Calculated properties

1. β-Si3N4, cadmium dopant on a silicon site, total magnetic moment 1 μB for q = -1 and 0 μB for q = -2: DD-r2SCAN configuration-coordinate difference ΔQ between the q = -1 and q = -2 equilibrium geometries 1.38 amu^½ Å, largest atom displacement on changing charge state, -1/-2 0.10 Å
2. bare Ru(0001), ordered monolayer of the phosphonic acid C11H26NO3P (R-PO(OH)2 → RPO3H* + ½ H2, R = 11-aminoundecyl), 4.54 molecules per nm², 2 per cell: BEEF-vdW on rev-vdW-DF2 geometries (remark: this kind of calculation missed its lab check; such changes were mostly too negative) work function shift ΔΦ on coating -2.76 eV
3. Mo(NH2)Cl4_ads → MoCl4_ads + NH2_ads on Mo2N(001) (β phase, Mo/N surface termination): RPBE//rev-vdW-DF2 (remark: this method puts whole depositions too far uphill) ΔE of reaction with adsorbates at infinite separation -0.04 eV
4. the aqueous cleavage of the Si-O bond of Si(OH)F2-OSiH3 (a cluster model of SiO2) by F⁻ with NH4⁺, 3 further explicit waters, etchant at 1 mol/L, its parts already together, associative path: DLPNO-CCSD(T)/CBS//B3LYP-D4 plus ωB97M-V/SMD solvation (remark: this method missed its lab check) Gibbs energy ΔG at 25 °C of the third intermediate (an adduct) referenced to infinitely separated reactants 40.7 kJ/mol, ΔG of the product complex vs. separated reactants (25 °C) -2.2 kJ/mol